ωB97M-V//r2SCAN+rVV10 gives an inhibitor layer of CF3COOH (bound by CF3COOH + OH* → C2O2F3* + H2O) on methylated a-SiO$_{2}$ (SiOCH model) with 2.8 Si-CH$_{3}$ and 1.4 OH per nm² (in-plane cell area 1.45 nm²) (remark: r2SCAN+rVV10 missed its lab check on layers' densities and losses; another form might fill its gaps; one patch of a glass that a learned potential made; the slab may have a lower form; this layer may not form) a saturated surface coverage, with filling stopped when sites run out or the energy gain per further molecule is more than 0.5 eV below that of the first of 0.7 molecules per nm².